compound	space group	case	theory	energy of the spin-disordered state relative to the magnetically ordered state [meV per spin]	retention of local moment size upon spin disordering [%]	pressure change ΔP induced by magnetic disorder [GPa]
monoclinic Ba3 Cr1 Fe4 O12	No. 5	transition: Curie	DFT-r2SCAN	225	102	1.3
tetragonal Fe1 O4 Sb1	No. 109	transition: Néel	r2SCAN+U	42	100	0.3
cubic Fe3 Rh1	No. 225	transition: Curie	DFT-PBE	199	90	-3.0
tetragonal Cr1 O4 V1	No. 109	transition: Curie	r2SCAN+U	14	92	-0.1
L12 Fe3Ga	-	transition: Curie	DFT-PBE	202	88	-2.1
tetragonal Al1 Ba2 Cu1 Mn2 P4	No. 115	transition: Curie	DFT-r2SCAN	214	101	0.6
tetragonal Mn5 Pt1 Sn2	No. 123	transition: Néel	DFT-PBE	36	97	-0.8
rhombohedral Ag2 Mn1 O2	No. 166	transition: Néel	DFT-PBE	72	100	0.2
rhombohedral Co3 Fe4 Ni1	No. 166	transition: Curie	DFT-PBE	210	87	-1.4
MnFe2O4	R3m	transition: Curie	DFT-r2SCAN	162	101	2.2
orthorhombic Mn2 O6 Pb1 Zr1	No. 26	transition: Curie	DFT-PBE	54	95	-1.4
spinel CoFe2O4	No. 227	transition: Curie	DFT-r2SCAN	41	101	0.3
tetragonal Fe1 Ge1 P2	No. 122	transition: Néel	DFT-PBE	153	90	-0.4
hexagonal Ga2 In2 Mg1 Mn6 Sn2	No. 191	transition: Néel	DFT-r2SCAN	84	101	1.2